Calculated properties

- low-density non-crystalline InGaZnO4 (mass density 5.24 g/cm³), Zn atom (bonded to 4 O; 2.14 Å from the defect) at an O vacancy holding one H (charge +1; as H on metal; the missing O was bonded to 1 Ga and 2 Zn; nearest metals Ga at 1.6 Å, Zn at 2.0 Å, Zn at 2.1 Å, Zn at 3.4 Å and Ga at 3.6 Å): LAK on r2SCAN geometries (remark: such values missed their lab check; a learned potential made the glass) ⁶⁷Zn NQCC (C_Q) 29.7 MHz